* hydroxylated α-cristobalite SiO2(101) (single silanols, 4.9 OH/nm²), reaction O-Ge(OEt)3* + NH3 → O-Ge(NH2)(OEt)2* + EtOH (co-reactant's ligand exchange; following O-H* + Ge(OEt)4 → O-Ge(OEt)3* + EtOH; the grafted Ge is bonded to one O of the surface), simulation cell of area 1.63 nm²: r²SCAN+rVV10 change in the cell's outward dipole (after the step, with any gaseous product gone, from the surface before the step) -0.08 e Å